At the LAK on r2SCAN geometries level, an H atom (neighbours In at 1.77 Å (which has 4 O), In at 2.00 Å (5 O); nearest O at 2.24 and 2.40 Å) at interstitial H (charge -1; as H on metal; nearest metals In at 1.8 Å, In at 2.0 Å, Zn at 2.5 Å, Zn at 2.7 Å and In at 2.9 Å) in amorphous In-Ga-Zn oxide (In:Ga:Zn = 5:1:3) (remark: such values missed their lab check, which had only other elements; a learned potential made the glass; usually not the lowest form at this charge) shows a nuclear quadrupole coupling constant C_Q of ²H of 0.058 MHz and an electric field gradient asymmetry parameter of 0.30.
At the DD-r2SCAN level, Zn on In's site next to a vacancy of In in bixbyite In2O3 in Ia-3 (on the In site with 6 O neighbours at a mean 2.18 Å and the In site with 6 O neighbours at a mean 2.19 Å, net spin 4 μB at charge +2 and 3 μB at charge +1) (remark: the same atoms are lower as another defect; the spin is unsure; from an extrapolated curve; such barriers missed their lab check, and real ones can be far lower) shows a classical e⁻ capture barrier (CCD curve crossing, q_initial = +2) of 0.38 eV.